Computed values

formula & space group & system & method & remark & result & measured \\
\hline
Mg2CdZn3O6 & Pmmm, no. 47 & - & PBEsol & doubtful: the cell and its end members may not have kept one structure & mixing energy relative to MgZnO2 and CdZnO2 in the Pmmm structure 31.81 meV/atom & - \\
Mg4SnSiO8 & F-43m & Al substituting for Mg, 1 in 8 & PET-OMAD-S (machine-learned potential) & - & substitution energy 0.72 eV & - \\
potassium triselenide & Cc, no. 9 & Sb-for-Se substitution (5-fold site), 1 in 18 & PW91 & - & net spin magnetization integrated over the cell 1 μ_B; maximum local spin moment 0.196 μ_B & - \\
PtSSe & P-3m1 & neutral H interstitial, 24-atom cell, from the pure elements & rVV10 & doubtful: it includes the strain energy of another functional's geometry & formation energy E_f 0.93 eV & - \\
ordered Co2Si0.5Ge0.5 & Pmc2_1, no. 26 & Fe-for-Co substitution (next to 8 Co, 3 Ge and 2 Si), 6.25% Fe & PBEsol & - & mean density of states in a window of roughly ±0.4 eV centred on E_F 1.031 states/eV per atom; spin polarisation of the electronic states near the Fermi level -13.76 %; net spin magnetization integrated over the cell 6.191 μ_B; maximum local spin moment 1.370 μ_B & - \\
CdInAlO4 & Imma & Sb substituting for Cd, 1 in 4 & PBEsol & - & lattice parameter a 5.941 Å; unit-cell parameter b 6.564 Å; c lattice constant 8.813 Å; ⟨d_NN⟩ (dopant site, 4-fold coordination) 2.165 Å; per-atom volume change ΔV/V_0 1.174 % & - \\
TaWC & P3m1 & - & r2SCAN+rVV10 & - & average volume per atom 13.0 Å3/atom & - \\
CrTaO4 & Pmn21 & - & WC & - & net spin moment 0.50 μB per atom & - \\
TaSe2 & - & Sb substituting for Ta in a sheet, 8.33% Sb & PBE & - & workfunction 5.41 eV & - \\
face-centered cubic titanium (110) surface & - & 14.3 Å film & PBEsol & - & average nearest-neighbor distance 2.793 Å; geometric slab thickness excluding atomic radii 12.66 Å; shortest interatomic distance 2.734 Å & - \\
Be3Y2As4 & P-6m2, no. 187 & - & PBE & - & ΔH_f -0.53 eV per atom & - \\
altaite (lead(II) telluride) & - & - & PBE & - & calculated VBM–CBM gap 0.61 eV & band gap = 0.29 eV (bulk) \\
PtPdSi & I-4m2 & (100) surface, 8.1 Å film & r2SCAN & - & mean density of states in a window of roughly ±0.2 eV centred on E_F 0.402 states/eV per atom & - \\
ordered W0.5Mo0.5 & Imma, no. 74 & - & r2SCAN & - & average volume per atom 15.8 Å3/atom & - \\
Pb2TiSnO6 & Fm-3m, no. 225 & - & MACE-MPA-0 (machine-learned potential) & - & ΔH_f -1.98 eV per atom & - \\
Co & Fm-3m & (001) surface, 12.1 Å film & PBEsol & - & average nearest-neighbor distance 2.424 Å; geometric slab thickness excluding atomic radii 10.29 Å; shortest interatomic distance 2.405 Å & - \\
Nb2WVO8 & P2/m, no. 10 & - & LDA & - & lattice parameter a 4.791 Å; unit-cell parameter b 2.814 Å; c lattice constant 9.583 Å & - \\
FePTe3 & R-3, no. 148 & two-dimensional crystal, 1 layer & r2SCAN+rVV10 & - & electron affinity 4.76 eV & - \\
SrCaZrTiO6 & I-4, no. 82 & - & rigid-ion Morse (force field) & - & average volume per atom 12.7 Å3/atom & - \\
TiSi2O6 & C222, no. 21 & N-for-O substitution (next to 2 Si), 16.7% N & r2SCAN & - & net spin magnetization integrated over the cell 1 μ_B; maximum local spin moment 0.569 μ_B & - \\
TiSiC2 & P63mc & - & PBE & - & ΔH_f -0.12 eV per atom & - \\
ordered Mg0.25Zn0.75O (010) surface & Amm2, no. 38 & 4.0 Å film & PET-OMat-S+D3(BJ) (machine-learned potential) & - & surface energy per unit area 2.78 J/m² & - \\
ordered In0.5Ga0.5Te (11-20) surface & R-3m, no. 166 & 4.2 Å film & RPBE & - & calculated lowest direct bandgap 0.750 eV & - \\
HfZrS4 & - & sheet & PBEsol & - & electron affinity 5.33 eV & - \\